Simulation summary

With SevenNet-0 (machine-learned potential), we obtain for NaAgH2O2 (space group Pma2) (remark: doubtful: it relaxed to a cell whose proportions differ from the given one's by over 8%) an E_form of -0.95 eV per atom.
Calculations on TaMoSe2Te2 (space group P-6m2) with PBE+D3(BJ) yield an E_form of -0.43 eV per atom.
Calculations on LiBaBi (space group P-6m2) with PET-MAD-S 1.6 (machine-learned potential) yield an E_form of -0.99 eV per atom.
Calculations on Ru2NiSi6 (space group Immm) with r2SCAN meta-GGA (remark: doubtful: it includes the strain energy of another functional's geometry) yield an E_form of -0.37 eV per atom.
Calculations on BaNi2AsSb (space group I4mm) with DFT (PBEsol) yield an E_form of -0.59 eV per atom.
With PBE+rVV10L, we obtain for Sc4Se3Te3 (space group P2/m) (remark: doubtful: it includes the strain energy of another functional's geometry) an E_form of -1.39 eV per atom.
Calculations on BiPSTe2 (space group R3m) with DFT-LDA yield an E_form of -0.08 eV per atom.
Calculations on YbPd2Pb2 (space group I4/mmm) with r2SCAN meta-GGA yield an E_form of -0.46 eV per atom.
With MACE-MPA-0+D3(BJ) (machine-learned potential), we obtain for InGaAlP3 (space group C2221) an E_form of -0.37 eV per atom.
Calculations on LuCoSi (space group Pnma) with DFT (PBE) yield an E_form of -0.78 eV per atom.
With rev-vdW-DF2, we obtain for TaWS4 (space group P-6m2) an E_form of -1.07 eV per atom.
With DFT-LDA, we obtain for GeSi3O8 (space group Imm2) (remark: doubtful: it includes the strain energy of another functional's geometry) an E_form of -2.84 eV per atom.
Calculations on CaPbC2O6 (space group R-3) with AM05 (remark: doubtful: it includes the strain energy of another functional's geometry) yield an E_form of -1.84 eV per atom.
With r2SCAN meta-GGA, we obtain for TaNbN2 (space group P3m1) an E_form of -0.90 eV per atom.
With DFT-LDA, we obtain for Nb6CN2 (space group P-31m) (P-31m order with 33% unlike pairs) (remark: doubtful: it includes the strain energy of another functional's geometry) an E_form of -1.11 eV per atom.
With PET-MAD-S 1.6 (machine-learned potential), we obtain for SnSi5 (space group P3m1) an E_form of 0.11 eV per atom.
Calculations on MoNb7N8 (space group Pmmm) with vdW-DF-C09 yield an E_form of -1.34 eV per atom.
Calculations on tetragonal tungsten disilicide (space group I4/mmm) with PBE+rVV10L (remark: doubtful: it includes the strain energy of another functional's geometry) yield an E_form of -0.37 eV per atom. Experiment gives it a formation enthalpy of -22.4 kcal/mol (298 K).
Calculations on Zn3P2 (space group Pn-3m) with PW91 yield an E_form of 0.04 eV per atom. Experimentally, Zn3P2 (P42/nmc) has a formation enthalpy of -165.3 kJ/mol, or -0.34271 eV/atom (298 K).
Calculations on Ba2SrSn3O9 (space group Cmmm) with DFT (PBE) (remark: doubtful: it includes the strain energy of another functional's geometry) yield an E_form of -2.02 eV per atom.
With MACE-MPA-0 (machine-learned potential), we obtain for InAl6P2Sb5 (space group R3m) an E_form of -0.20 eV per atom.
Calculations on LiSbS2 (space group C2/c) with r2SCAN+D3(BJ) (remark: doubtful: it includes the strain energy of another functional's geometry) yield an E_form of -0.86 eV per atom.
Calculations on CoNiCu (space group P3m1) with DFT (PBEsol) yield an E_form of 0.06 eV per atom.
Calculations on Ti2Si3C5 (space group R3m) with DFT-LDA (remark: doubtful: it includes the strain energy of another functional's geometry) yield an E_form of -0.13 eV per atom.
With DFT (PBE), we obtain for Ti5TaO10 (space group Amm2) (remark: doubtful: it includes the strain energy of another functional's geometry) an E_form of -2.84 eV per atom.
With DFT (PBEsol), we obtain for B3Al2Sb5 (space group C2) (remark: doubtful: it includes the strain energy of another functional's geometry) an E_form of 0.28 eV per atom.
Calculations on Ta2ZnSn (space group Pmmm) with PET-OMat-S (machine-learned potential) yield an E_form of 0.14 eV per atom.
With DFT (PBE), we obtain for HfVO4 (space group P21) an E_form of -2.89 eV per atom.
Calculations on InNa3O2 (space group Pmmm) with r2SCAN meta-GGA yield an E_form of -1.03 eV per atom.
Calculations on LaCo3NiB (space group P6/mmm) with DFT (PBE) yield an E_form of -0.25 eV per atom.
Calculations on TaGeSi (space group I4mm) with MACE-MPA-0 (machine-learned potential) yield an E_form of -0.28 eV per atom.
With SevenNet-l3i5 (machine-learned potential), we obtain for HfZr2O6 (space group P-3m1) an E_form of -3.34 eV per atom.